First-principles data

Task: estimate the PET-MAD-S 1.6 (machine-learned potential) result for orthorhombic As1 P2 Sb1 Y4 [Cmmm, no. 65].
Answer: bulk elastic modulus 74 GPa

Task: estimate the r2SCAN+rVV10 result for Cs_Rb (10-fold site) in tetragonal Co1 O2 Rb5 Te1 [P4/mmm, no. 123] (1 in every 20 substituted).
Answer: substitutional energy -0.05 eV

Task: estimate the PBEsol result for rhombohedral S2 Se1 Te2 Zn5 [R3m, no. 160].
Answer: harmonic mean of the directional hole effective masses 0.228 m_0, shear modulus (VRH average) 27.57 GPa, E_Hill 71.88 GPa, elastic tensor component C11 99.45 GPa and elastic tensor component C12 43.98 GPa

Task: estimate the HSE06 result for the (100) surface of PtAgCu2 [I4/mmm] (8.0 Å film).
Answer: calculated E_gap 0.00 eV

Task: estimate the PBEsol+DMFT result for Sr4MnSnO8 [P4/mmm] (remark: not the ground state).
Answer: max. long-lived d moment (PM state) 2.985 μB and largest instantaneous d-shell magnetic moment 3.188 μB

Q: What does r2SCAN give for neutral Sb_Ga (next to 2 P and 2 Sb) in orthorhombic Ga1 In1 P1 Sb1 [Pmm2, no. 25] (supercell size: 32 atoms, reference: pure elements)?
A: The formation enthalpy is 1.61 eV.

Task: estimate the rVV10 result for Cr_Pt in rhombohedral Pt1 Te1 [R-3m, no. 166] (1 in every 14 substituted) (remark: doubtful).
Answer: substitutional energy 1.10 eV

Q: What does HSEsol give for neutral V_Ge in orthorhombic Cr1 Ge1 Ni1 [Cmcm, no. 63] (24-site supercell)?
A: The density of states N(E) averaged over approximately E_F ± 0.4 eV is 0.225 states/eV per atom, the net spin magnetic moment per cell is 0.002 μB and the highest spin magnetic moment among all atomic sites is 3.463 μB.

Q: What does vdW-DF3-opt1 give for tetragonal La4 Se5 Sr1 [I4/mmm, no. 139] (remark: doubtful: it includes the strain energy of another functional's geometry)?
A: The heat of formation is -2.05 eV/atom.

Q: What does r2SCAN+rVV10 give for In_Zn (next to 8 Ni) in trigonal Ni3 Zn2 Zr1 [P-3m1, no. 164] (25% In substitution)?
A: The density of states N(E) averaged over approximately E_F ± 0.4 eV is 0.600 states/eV per atom.

Q: What does mBEEF give for a neutral Ge-on-Ti antisite in Hf3Ti3Ge2Si [P31m] (27-atom cell, from the pure elements) (remark: doubtful: it includes the strain energy of another functional's geometry)?
A: The formation enthalpy is 1.18 eV.

Q: What does PBEsol give for Pt3Cu4Pb [P-1]?
A: The cell volume per atom is 14.3 Å³/atom.

Task: estimate the r2SCAN result for BaCaPt [P4/nmm].
Answer: unit cell dimension a 4.812 Å, c 8.115 Å, crystallographic density D_x 6.584 g/cc, mean distance to the closest neighbouring atom 3.118 Å and smallest interatomic separation 2.995 Å

Q: What does PBEsol give for monoclinic Co1 Ni5 Rh4 [C2/m, no. 12]?
A: The cell volume per atom is 11.8 Å³/atom.

Task: estimate the HSE06 result for a 2D form of triclinic F1 Mn1 S5 [P1, no. 1] (number of layers: 1).
Answer: net spin moment 0.49 μB/atom

Q: What does TPSS give for the (100) surface of Pb2SnS3 [Immm] (8.3 Å film)?
A: The electron affinity is 3.20 eV.